Computed values

## InGa$_{2}$Al$_{2}$Sb$_{5}$ (#160), applied [11$\bar{2}$0]–[1$\bar{1}$00] shear of +1.8%
PET-OMat-S (machine-learned potential) results
strain energy: 0.850 meV/atom
shear component of the stress tensor: 0.483 GPa

## ZrMo₂ReS₈ (P3m1), biaxial ε_∥ = +1.2%, (0001) plane
PBE+D3(BJ) results
strain energy: 3.380 meV/atom
half-trace of the in-plane stress tensor (compression negative): 2.784 GPa

## K$_{2}$TaNbO$_{6}$ (#99), +2% equibiaxial strain in (001), other strain components zero
r2SCAN meta-GGA results
strain energy: 14.44 meV/atom
half-trace of the in-plane stress tensor (compression negative): 9.081 GPa

## SnSi5 (P3m1), -1.2% biaxial strain in the (0001) plane
TPSS results
strain energy: 3.646 meV/atom
half-trace of the in-plane stress tensor (compression negative): -2.078 GPa